Calculated properties

When Ga6P5Sb (Cm) is calculated with HSE06 hybrid DFT, the cell parameter a is 6.813 Å, the length of lattice vector b is 11.81 Å, the lattice constant c is 6.884 Å, the ρ<sub>calc</sub> is 4.411 g/cc, the average nearest-neighbor distance is 2.336 Å and the conventional-cell β is 109.1 °.
We ran r2SCAN meta-GGA on Hg on the In site in InSeS (P2<sub>1</sub>/c) (site fraction 1/8) and found that its cell parameter a is 5.457 Å, its length of lattice vector b is 8.591 Å, its lattice constant c is 6.745 Å, its average bond length at the dopant site (5 nearest neighbors) is 2.697 Å and its ΔV<sub>atom</sub>/V<sub>atom</sub> is -0.815 %.